We ran RPBE//r2SCAN+rVV10 on the reaction SiH3* + H* → SiH2* + H2(g) (elimination from an adsorbed fragment; the group's H leaves with the other site's H) at two neighbouring rebonded atoms at a step's foot (Si-SiH3 and Si-H) on H-covered Si(001)-(2×1) with rebonded SB step edges, apart from the reacting sites (cell cross-section 4.73 nm² parallel to the surface) (remark: not checked against measurements) and found that its ΔE‡ is 2.92 eV and its backward barrier from the adsorbed products is 1.86 eV.

We ran RPBE//r2SCAN+rVV10 on the reaction O-Mo(NMe2)3* + H2O → O-Mo(NMe2)2(OH)* + HNMe2 (co-reactant's ligand exchange; following O-H* + Mo(NMe2)4 → O-Mo(NMe2)3* + HNMe2; the grafted Mo is bonded to one O of the surface) on α-cristobalite SiO2(101) with 4.9 single silanols per nm² (1.63 nm² cell) (remark: r2SCAN+rVV10 missed its lab check on barriers; a lower path may exist) and found that its forward reaction barrier from the adsorbed state is 0.55 eV and its transition state energy with respect to the isolated reactants is 0.34 eV.

When the reaction N-H* + GaMe3 → N-GaMe2* + CH4 (first ligand exchange) on β-Si3N4(0001) with 6.0 NH2 and 6.0 NH per nm² (1.50 nm² cell) is calculated with ωB97M-V//r2SCAN+rVV10 (remark: r2SCAN+rVV10 missed its lab check on barriers), the forward reaction barrier from the adsorbed state is 1.57 eV, the transition state energy with respect to the isolated reactants is 0.52 eV and the backward barrier from the adsorbed products is 1.60 eV.

We ran ωB97M-V//r2SCAN+rVV10 on the reaction Si2H6(g) + H* → SiH3* + SiH4(g) (exchange with a surface group; the molecule's Si atom gives one of its own H atoms to the leaving group, and takes the surface's) at a surface Si atom on strained Si<sub>0.5</sub>Ge<sub>0.5</sub>(001)-(2×1):H, lattice-matched in plane to Si (strain −2.0%) (cell cross-section 2.36 nm² parallel to the surface) (remark: not checked against measurements; one random arrangement of the alloy) and found that its forward reaction barrier from the adsorbed state is 1.91 eV, its transition state energy with respect to the isolated reactants is 1.41 eV, its backward barrier from the adsorbed products is 1.95 eV and its overall activation energy, largest rise from any state to a later one, with desorption included is 1.91 eV.